Calculated properties

columbite-type magnesium metavanadate, holes
functional: r2SCAN + SOC
Seebeck coefficient at 900 K (doping 1e+18 per cm³): 806 μV/K
Seebeck coefficient at 900 K (doping 1e+19 per cm³): 608 μV/K
Seebeck coefficient at 900 K (doping 1e+20 per cm³): 410 μV/K
Seebeck coefficient at 900 K (doping 1e+21 per cm³): 216 μV/K